DFT results

| crystal | space group | system | functional | remark | result |
|---|---|---|---|---|---|
| HfTaNbC<sub>3</sub> | P3m1 | biaxial ε<sub>∥</sub> = +2.4%, (11-20) plane | PET-MAD-S 1.6 (machine-learned potential) | - | energy relative to the unstrained structure 20.02 meV per atom; average of the two in-plane principal stresses (tension taken as positive) 11.31 GPa |
| V<sub>3</sub>C<sub>2</sub>N | Immm | - | rVV10 | doubtful: it includes the strain energy of another functional's geometry | formation energy -0.6 eV per atom |
| RhCu7 | P4/mmm | - | r2SCAN | - | volume per atom 12 A^3/atom |
| Ag<sub>2</sub>CdSnSTe<sub>3</sub> | Cm | -3% uniaxial strain parallel to [010] | PET-OMat-S (machine-learned potential) | - | volume per atom 32 A^3/atom |
| Nb<sub>3</sub>Ru | Pm-3n | - | PBEsol | - | dimensionless electron–phonon coupling λ<sub>el</sub>-ph 0.552; electron mean free path at 300 K 3.941 nm |
| Cs2OsO2F4 | C2/m | - | OFR2 | - | CBM effective mass 3.99 mₑ |
| Sr<sub>5</sub>MgS<sub>6</sub> | C2/m | - | PBEsol | - | volume per atom 25 A^3/atom |
| NiAs-type SnCu | P63/mmc | - | optB88-vdW | without LO-TO splitting | highest phonon wavenumber at q = 0 (without LO–TO splitting) 199 cm⁻¹ |